DFT results

HISS predicts that oxygen vacancy near the HfSiO4/Si(001) interface (2.7 Å into the amorphous HfSiO4 from interface 1, the upper (001) face of Si against HfSiO4, total charge 0, reaction: the O vacancy + H2 → 2 H on its cations) (remark: one path at one site in one model; an end point may not be fully relaxed; the path dips below its end; the end differs between HSE06 and r2SCAN; not checked against measurements) has a final-state energy relative to the isolated neutral site and gas-phase H2 of -0.78 eV.